Simulation summary

IrF3* → IrF2* + F* on Al/Ir-terminated IrAl(110) was studied in harmonic transition-state theory on r2SCAN+rVV10//rev-vdW-DF2 (remark: the same calculation in rev-vdW-DF2 missed its lab check on barriers; further bonds break past the saddle), where its log10 k_f(200 °C) in s⁻¹ equals 7.0, its log10 k_f(300 °C) in s⁻¹ equals 8.2, its log10 k_f(400 °C) in s⁻¹ equals 9.0 and its 300 °C reverse rate constant per site at unit coverages, log10(k/s⁻¹) equals 8.4.
Within harmonic transition-state theory on optB88-vdW//rev-vdW-DF2, the dissociation of adsorbed Ta(CH3)(NH2)Cl2 to adsorbed Ta(NH2)Cl2 and CH3 on N-terminated ε-TaN(10-11) (remark: the same calculation in rev-vdW-DF2 missed its lab check on barriers; the barrier may be too low, as DFT didn't follow the whole path) is found to have a log10 k_f(200 °C) in s⁻¹ of 7.2, a log10 k_f(300 °C) in s⁻¹ of 8.2, a log10 k_f(400 °C) in s⁻¹ of 9.0 and a 300 °C reverse rate constant per site at unit coverages, log10(k/s⁻¹) of 3.4.
CH2NH2* → CH2NH* + H* on the Si-terminated CoSi2(111) surface was studied in harmonic transition-state theory on RPBE//rev-vdW-DF2, where its log10 k_f(200 °C) in s⁻¹ equals 2.8, its log10 k_f(300 °C) in s⁻¹ equals 4.6, its log10 k_f(400 °C) in s⁻¹ equals 5.8 and its 300 °C reverse rate constant per site at unit coverages, log10(k/s⁻¹) equals 1.1.
*HCOO → *HCO + *O over Mo(111) was studied in harmonic transition-state theory on RPBE//rev-vdW-DF2, where its log10 k_f(200 °C) in s⁻¹ equals 4.7, its log10 k_f(300 °C) in s⁻¹ equals 6.2, its log10 k_f(400 °C) in s⁻¹ equals 7.2 and its 300 °C reverse rate constant per site at unit coverages, log10(k/s⁻¹) equals 4.8.
Within harmonic transition-state theory on optB88-vdW//rev-vdW-DF2, *SiH2 → *SiH + *H over Ru(10-15) (remark: the same calculation in rev-vdW-DF2 missed its lab check on barriers) is found to have a log10 k_f(200 °C) in s⁻¹ of 12.8, a log10 k_f(300 °C) in s⁻¹ of 12.9, a log10 k_f(400 °C) in s⁻¹ of 12.9 and a 300 °C reverse rate constant per site at unit coverages, log10(k/s⁻¹) of 4.9.
the carbon-depositing step CH2C* → CH2* + C* on mixed hafnium/nitrogen-terminated HfN(100) was studied in harmonic transition-state theory on r2SCAN+rVV10//rev-vdW-DF2 (remark: the same calculation in rev-vdW-DF2 missed its lab check on barriers; the program warned about an electronic state; the barrier may be too low, as DFT didn't follow the whole path), where its log10 k_f(200 °C) in s⁻¹ equals -3.3, its log10 k_f(300 °C) in s⁻¹ equals -0.5, its log10 k_f(400 °C) in s⁻¹ equals 1.5 and its 300 °C reverse rate constant per site at unit coverages, log10(k/s⁻¹) equals 3.3.
Within harmonic transition-state theory on rev-vdW-DF2, the reaction Ru(acac)2(CO)* → Ru(acac)2* + CO* on Ru/Si-terminated CsCl-type RuSi(110) (acac: acetylacetonate) (remark: this method missed its lab check on barriers) is found to have a log10 k_f(200 °C) in s⁻¹ of 2.4, a log10 k_f(300 °C) in s⁻¹ of 4.4, a log10 k_f(400 °C) in s⁻¹ of 5.7 and a 300 °C reverse rate constant per site at unit coverages, log10(k/s⁻¹) of 1.9.
Within harmonic transition-state theory on optB88-vdW//rev-vdW-DF2, AlCl3* → AlCl2* + Cl* on Al/Ni-terminated NiAl(110) (remark: the same calculation in rev-vdW-DF2 missed its lab check on barriers) is found to have a log10 k_f(200 °C) in s⁻¹ of 8.5, a log10 k_f(300 °C) in s⁻¹ of 9.3, a log10 k_f(400 °C) in s⁻¹ of 9.8, a 300 °C reverse rate constant per site at unit coverages, log10(k/s⁻¹) of 11.7 and a log10 of the reactive sticking coefficient at 300 °C of 0.0.
cleavage of the Ni–CH3N(CH2)CH2CH2N(CH3)CH3 bond in adsorbed Ni(CH3N(CH2)CH2CH2N(CH3)CH3)Cl2, yielding NiCl2* + CH3N(CH2)CH2CH2N(CH3)CH3*, on Ni/Si-terminated NiSi(111) was studied in harmonic transition-state theory on rev-vdW-DF2 (remark: this method missed its lab check on barriers; the barrier may be far too high, as the path may not begin at the reactant's lowest pose; no saddle, as the path falls straight to the products), where its log10 k_f(200 °C) in s⁻¹ equals 9.1, its log10 k_f(300 °C) in s⁻¹ equals 9.6, its log10 k_f(400 °C) in s⁻¹ equals 10.0 and its 300 °C reverse rate constant per site at unit coverages, log10(k/s⁻¹) equals 7.7.
Within harmonic transition-state theory on optB88-vdW//rev-vdW-DF2, the reaction W(cyclo[CCHCHCHCHCH])* → W* + cyclo[CCHCHCHCHCH]* on Si-terminated tetragonal WSi2(112) (remark: the same calculation in rev-vdW-DF2 missed its lab check on barriers; only an estimate, as no saddle converged) is found to have a log10 k_f(200 °C) in s⁻¹ of -4.6, a log10 k_f(300 °C) in s⁻¹ of -1.3, a log10 k_f(400 °C) in s⁻¹ of 0.9 and a 300 °C reverse rate constant per site at unit coverages, log10(k/s⁻¹) of 10.3.
Within harmonic transition-state theory on rev-vdW-DF2, the reaction Ni(CH3N(CH3)CH2C(CH3)O)(dmap)* → Ni(dmap)* + CH3N(CH3)CH2C(CH3)O* on Si-terminated NiSi2(111) (dmap: 1-dimethylamino-2-propoxide) (remark: this method missed its lab check on barriers) is found to have a log10 k_f(200 °C) in s⁻¹ of 9.0, a log10 k_f(300 °C) in s⁻¹ of 9.7, a log10 k_f(400 °C) in s⁻¹ of 10.2 and a 300 °C reverse rate constant per site at unit coverages, log10(k/s⁻¹) of -1.3.
Within harmonic transition-state theory on RPBE//rev-vdW-DF2, AlH(CH2CHCH2)* → AlH* + CH2CHCH2* on Al/Rh-terminated RhAl(110) is found to have a log10 k_f(200 °C) in s⁻¹ of -3.1, a log10 k_f(300 °C) in s⁻¹ of -0.6, a log10 k_f(400 °C) in s⁻¹ of 1.2 and a 300 °C reverse rate constant per site at unit coverages, log10(k/s⁻¹) of 2.8.
the reaction Cu(dmap)2* → Cu(CH3N(CH3)CH2C(CH3)O)(dmap)* + H* on Al-terminated θ-CuAl2(001) precovered with 1.6 dmap per nm² (1.83 nm² cell, dmap: 1-dimethylamino-2-propoxide) was studied in harmonic transition-state theory on rev-vdW-DF2 (remark: this method missed its lab check on clean surfaces' barriers; the layer rearranges into a higher form than its reference, and a lower one may exist; may be too fast, as any rise to the separated fragments isn't counted), where its log10 k_f(200 °C) in s⁻¹ equals 1.8, its log10 k_f(300 °C) in s⁻¹ equals 3.9, its log10 k_f(400 °C) in s⁻¹ equals 5.3 and its log10 of the reactive sticking coefficient at 300 °C, neglecting site blocking by the layer equals 0.0.
the reaction Rh(C2H4)2(acac)* + O* → Rh(C2H4)2* + CH3C(O)2CHC(CH3)O* on Rh(211) (acac: acetylacetonate) was studied in harmonic transition-state theory on r2SCAN+rVV10//rev-vdW-DF2 (remark: the same calculation in rev-vdW-DF2 missed its lab check on barriers; only an estimate, as no saddle converged; the slab's lower magnetic state isn't used), where its log10 of the forward rate constant in site⁻¹ s⁻¹ at 200 °C and unit coverages equals 9.7, its log10 of the forward rate constant in site⁻¹ s⁻¹ at 300 °C and unit coverages equals 10.4 and its log10 of the forward rate constant in site⁻¹ s⁻¹ at 400 °C and unit coverages equals 10.9.
Within harmonic transition-state theory on RPBE//rev-vdW-DF2, SiClF* → SiCl* + F* on Co/Si-terminated CoSi(100) is found to have a log10 k_f(200 °C) in s⁻¹ of 6.6, a log10 k_f(300 °C) in s⁻¹ of 7.7, a log10 k_f(400 °C) in s⁻¹ of 8.5 and a 300 °C reverse rate constant per site at unit coverages, log10(k/s⁻¹) of 9.3.
Ir(acac)3* → Ir(CH3C(O)CC(CH3)O)(acac)2* + H* on Ir(111) (acac: acetylacetonate) was studied in harmonic transition-state theory on RPBE//rev-vdW-DF2 (remark: the reactant is unbound in this method, so this means little), where its log10 k_f(200 °C) in s⁻¹ equals 9.0, its log10 k_f(300 °C) in s⁻¹ equals 9.8 and its log10 k_f(400 °C) in s⁻¹ equals 10.4.
Within harmonic transition-state theory on RPBE//rev-vdW-DF2, NO(ads) → N(ads) + O(ads) on γ-TiAl(110) (Al-terminated) (remark: no saddle was found on the path) is found to have a log10 k_f(200 °C) in s⁻¹ of 13.0, a log10 k_f(300 °C) in s⁻¹ of 13.1, a log10 k_f(400 °C) in s⁻¹ of 13.1 and a 300 °C reverse rate constant per site at unit coverages, log10(k/s⁻¹) of -17.3.
Within harmonic transition-state theory on optB88-vdW//rev-vdW-DF2, the dissociation of adsorbed SiH3N(CH3)2 into adsorbed N(CH3)2 and SiH3 on the Si-terminated NbSi2(10-12) surface (remark: the same calculation in rev-vdW-DF2 missed its lab check on barriers; the saddle has no imaginary mode on a rigid slab; it probably has a faster way to split) is found to have a log10 k_f(200 °C) in s⁻¹ of 10.1, a log10 k_f(300 °C) in s⁻¹ of 10.7, a log10 k_f(400 °C) in s⁻¹ of 11.0, a 300 °C reverse rate constant per site at unit coverages, log10(k/s⁻¹) of 6.8 and a log10 of the reactive sticking coefficient at 300 °C of 0.0.
the reaction Ti(Cp)* → Ti(cyclo[CCHCHCHCH])* + H* on Si-terminated TiSi(210) (axes b < c < a) was studied in harmonic transition-state theory on r2SCAN+rVV10//rev-vdW-DF2 (remark: the same calculation in rev-vdW-DF2 missed its lab check on barriers; the barrier may be too low, as DFT didn't follow the whole path), where its log10 k_f(200 °C) in s⁻¹ equals 2.4, its log10 k_f(300 °C) in s⁻¹ equals 4.1, its log10 k_f(400 °C) in s⁻¹ equals 5.4 and its 300 °C reverse rate constant per site at unit coverages, log10(k/s⁻¹) equals 7.1.
Within harmonic transition-state theory on RPBE//rev-vdW-DF2, the reaction Ru(dmbd)(CO)2* → Ru(dmbd)(CO)* + CO* on Al-terminated RuAl(100) (dmbd: 2,3-dimethylbutadiene) is found to have a log10 k_f(200 °C) in s⁻¹ of 4.0, a log10 k_f(300 °C) in s⁻¹ of 5.2, a log10 k_f(400 °C) in s⁻¹ of 6.2 and a 300 °C reverse rate constant per site at unit coverages, log10(k/s⁻¹) of 2.0.
Within harmonic transition-state theory on RPBE//rev-vdW-DF2, *AlHCl2 → *AlCl2 + *H over W(110) is found to have a log10 k_f(200 °C) in s⁻¹ of 9.9, a log10 k_f(300 °C) in s⁻¹ of 10.4, a log10 k_f(400 °C) in s⁻¹ of 10.8 and a log10 of the reactive sticking coefficient at 300 °C of 0.0.
TiH(NH2)F* → Ti(NH2)F* + H* on N/Ti-terminated TiN(100) was studied in harmonic transition-state theory on RPBE//rev-vdW-DF2, where its log10 k_f(200 °C) in s⁻¹ equals 0.8, its log10 k_f(300 °C) in s⁻¹ equals 3.0, its log10 k_f(400 °C) in s⁻¹ equals 4.5 and its 300 °C reverse rate constant per site at unit coverages, log10(k/s⁻¹) equals 9.4.
SiN* → N* + Si* on Si-terminated tetragonal MoSi2(112) was studied in harmonic transition-state theory on RPBE//rev-vdW-DF2 (remark: the surface itself rearranges; the saddle has no imaginary mode on a rigid slab), where its log10 k_f(200 °C) in s⁻¹ equals 7.4, its log10 k_f(300 °C) in s⁻¹ equals 8.4, its log10 k_f(400 °C) in s⁻¹ equals 9.1 and its 300 °C reverse rate constant per site at unit coverages, log10(k/s⁻¹) equals 7.8.
dissociation of adsorbed SiHF2 into adsorbed SiHF and an adsorbed F atom on Si-terminated MnP-type RhSi(011) (axes b < a < c) was studied in harmonic transition-state theory on RPBE//rev-vdW-DF2, where its log10 k_f(200 °C) in s⁻¹ equals 9.5, its log10 k_f(300 °C) in s⁻¹ equals 10.1, its log10 k_f(400 °C) in s⁻¹ equals 10.5 and its 300 °C reverse rate constant per site at unit coverages, log10(k/s⁻¹) equals 8.1.
Ta(CH3)Cl* → Ta(CH3)* + Cl* on the Si-terminated TaSi2(10-12) surface was studied in harmonic transition-state theory on RPBE//rev-vdW-DF2, where its log10 k_f(200 °C) in s⁻¹ equals 7.1, its log10 k_f(300 °C) in s⁻¹ equals 8.3, its log10 k_f(400 °C) in s⁻¹ equals 9.1 and its 300 °C reverse rate constant per site at unit coverages, log10(k/s⁻¹) equals 9.7.
Within harmonic transition-state theory on rev-vdW-DF2, *CH3CH2CH → *CH3CH2C + *H over Ni(111) (remark: this method missed its lab check on barriers; the saddle is mainly another motion than the bond's breaking) is found to have a log10 k_f(200 °C) in s⁻¹ of 12.0, a log10 k_f(300 °C) in s⁻¹ of 12.2, a log10 k_f(400 °C) in s⁻¹ of 12.3 and a 300 °C reverse rate constant per site at unit coverages, log10(k/s⁻¹) of 6.3.
the reaction Co(EtCp)2* → Co(cyclo[C(CHCH3)CHCHCHCH])(EtCp)* + H* on Al/Co-terminated CoAl(110) precovered with 1.9 CH3CH(CH2)CH3 per nm² (periodic surface cell of 1.6 square nanometres) was studied in harmonic transition-state theory on rev-vdW-DF2 (remark: this method missed its lab check on clean surfaces' barriers; the program warned about an electronic state; may be too fast, as any rise to the separated fragments isn't counted), where its log10 k_f(200 °C) in s⁻¹ equals 6.1, its log10 k_f(300 °C) in s⁻¹ equals 7.4 and its log10 k_f(400 °C) in s⁻¹ equals 8.3.
Within harmonic transition-state theory on r2SCAN+rVV10//rev-vdW-DF2, the reaction SiI* → I* + Si* on Si-terminated C49-TiSi2(021) (axes a < c < b) (remark: the same calculation in rev-vdW-DF2 missed its lab check on barriers; the barrier may be too low, as DFT didn't follow the whole path) is found to have a log10 k_f(200 °C) in s⁻¹ of 7.4, a log10 k_f(300 °C) in s⁻¹ of 8.2, a log10 k_f(400 °C) in s⁻¹ of 8.9 and a 300 °C reverse rate constant per site at unit coverages, log10(k/s⁻¹) of 5.0.
the reaction CO* → C* + O* on Mo/N-terminated β-Mo2N(001) was studied in harmonic transition-state theory on RPBE//rev-vdW-DF2, where its log10 k_f(200 °C) in s⁻¹ equals 1.4, its log10 k_f(300 °C) in s⁻¹ equals 3.3, its log10 k_f(400 °C) in s⁻¹ equals 4.7, its 300 °C reverse rate constant per site at unit coverages, log10(k/s⁻¹) equals -3.6 and its log10 of the reactive sticking coefficient at 300 °C equals -1.2.
the dissociation of adsorbed Al(N(CH3)2)Cl2 into adsorbed Al(N(CH3)2)Cl and Cl on Al/Sc-terminated Al3Sc(111) was studied in harmonic transition-state theory on RPBE//rev-vdW-DF2, where its log10 k_f(200 °C) in s⁻¹ equals 10.3, its log10 k_f(300 °C) in s⁻¹ equals 10.8, its log10 k_f(400 °C) in s⁻¹ equals 11.2, its 300 °C reverse rate constant per site at unit coverages, log10(k/s⁻¹) equals 8.8 and its log10 of the reactive sticking coefficient at 300 °C equals -0.8.
AlCl3F* → AlCl3* + F* on the Al-terminated Al3Ta(110) surface was studied in harmonic transition-state theory on r2SCAN+rVV10//rev-vdW-DF2 (remark: the same calculation in rev-vdW-DF2 missed its lab check on barriers), where its log10 k_f(200 °C) in s⁻¹ equals 8.8, its log10 k_f(300 °C) in s⁻¹ equals 9.5, its log10 k_f(400 °C) in s⁻¹ equals 10.0 and its 300 °C reverse rate constant per site at unit coverages, log10(k/s⁻¹) equals 10.5.
the formation of CH2* and H* from adsorbed CH3 on (010)-oriented ScSi with Sc/Si surface termination (Miller indices for c < a < b) was studied in harmonic transition-state theory on rev-vdW-DF2 (remark: this method missed its lab check on barriers; the program warned about an electronic state), where its log10 k_f(200 °C) in s⁻¹ equals -2.8, its log10 k_f(300 °C) in s⁻¹ equals -0.1, its log10 k_f(400 °C) in s⁻¹ equals 1.8 and its 300 °C reverse rate constant per site at unit coverages, log10(k/s⁻¹) equals 4.5.